Calculated properties

At the DFT (LDA) level, anatase TiO₂ co-doped with 1 In substituting for Ti and 1 interstitial Li per 16 formula units (minimum-energy configuration among those examined, at zero applied stress) (remark: the same calculation in r2SCAN+rVV10 missed its lab check; the rutile cell can't hold a distortion that may lower it; these methods wrongly put other TiO2 phases below rutile) shows an energy difference ΔE relative to the rutile structure of -31.2 meV per formula unit. At the harmonic transition-state theory on r²SCAN+rVV10//rev-vdW-DF2 level, the elementary step CH₃CH₂OH* → CH₂CH₂OH* + H* on CH₂CHCH₂-covered Ru(0001) with 2.9 preadsorbed CH₂CHCH₂ per nm² (simulation cell of 1.02 nm² in the surface plane) (remark: the same calculation in rev-vdW-DF2 missed its lab check on clean surfaces' barriers; any barrier to entering the layer is left out) shows a base-10 logarithm of the reaction probability per incident gas molecule at 300 °C, if not blocked by the layer of -4.1. According to LAK on r²SCAN+rVV10 geometries, 2H-phase MoSe₂ (P63/mmc) with 4.17% Ti-for-Mo substitution (dopant concentration 6.7×10²⁰ cm⁻³) (layered bulk crystal, periodic neutral dopants, pristine r2SCAN+rVV10 cell, no SOC) (remark: the same calculation in HSE06 missed its lab check) has a conductivity effective mass of the undoped host with the same number of holes in the rigid-band model of 0.990 m0 and an unscreened plasma energy E_p for an equal density of holes in the frozen band structure of the undoped crystal of 1.37 eV. At the r²SCAN ΔSCF level, an In atom (with a share of the trapped electrons; neighbours O at 2.15, 2.25 and 2.32 Å; nearest metal Ga at 2.67 Å; 3.34 Å from the defect) at interstitial H (charge -1; as a hydroxyl; nearest metals Ga at 2.4 Å, Ga at 2.5 Å, In at 2.6 Å, In at 2.9 Å and Ga at 3.3 Å) in amorphous In-Ga-Zn oxide (In:Ga:Zn = 3:2:1) (remark: not checked against measurements; a learned potential made the glass; metals trap two of the electrons, and in HSE06 such forms are almost never as stable as charge +1; without the cell's charged background, about 0.2 eV higher per unit of positive charge) shows an In 3d chemical shift in binding energy, referenced to the average of all In sites in the defect-free film of -0.29 eV. According to PBEsol on HSE06 geometries, a Hᵢ-N(O) pair in o-hafnia [Pca2₁] (charge +1, spin 1/2, on the O site with 3 Hf at a mean 2.10 Å, about C1 symmetry, nucleus: O with 3 Hf at 2.05 to 2.14 Å, 2.88 Å from the atom with the most spin) (remark: this charge is never the stable one; the electron may be partly the host's own) has a ¹⁷O isotropic hyperfine coupling constant of -2.23 MHz, a ¹⁷O anisotropic HFCC A_aniso (A∥ = A_iso + 2A_aniso) of -5.61 MHz, a quadrupolar coupling constant χ of oxygen-17 of 1.03 MHz and a site spin magnetisation (Voronoi-cell integration) of 0.036 electrons. According to rev-vdW-DF2, the reaction CH3CHCHC* → CH3CCHC* + H* on Al/Cu-terminated θ-CuAl2(101) (remark: the surface itself rearranges) has a C–H distance in the transition state, breaking bond of 1.56 Å, an imaginary frequency of the transition state (magnitude, rigid slab) of 1039 cm^-1, a net adsorbate charge at the transition state from Bader analysis of -2.56 e and a ZPE correction to the forward barrier of -0.20 eV. According to DFT-HSE06, a Ca(Si) center in 4H-silicon carbide [P6₃mc] (4H polytype, charge 0, spin 1, on the quasi-cubic site of Si, about Cs symmetry, nucleus: Si with 4 C at 1.86 to 1.91 Å, 1.86 Å from the atom with the most spin, mean of 4 alike) (remark: the isotropic part lacks core polarization) has a ²⁹Si HFC A_xx (principal value of smallest magnitude) of 13.9 MHz, a ²⁹Si hyperfine parameter A_2 (principal values ordered by magnitude) of 14.0 MHz and a ²⁹Si HF tensor principal value A_ii (largest in magnitude) of 14.7 MHz. At the HSE06 on r²SCAN geometries level, a Ga atom (bonded to 5 O; to 4 O without the defect; 2.60 Å from the defect) at interstitial H (charge -1; as a hydroxyl; nearest metals Ga at 2.4 Å, Ga at 2.5 Å, Ga at 2.6 Å, Ga at 2.6 Å and Ga at 2.9 Å) in Ga₂O₃ in the amorphous state (remark: such values missed their lab check; a learned potential made the glass; metals trap two of the electrons; includes a lasting rearrangement of the glass) shows a ⁷¹Ga quadrupole coupling constant (C_Q) of -14.6 MHz.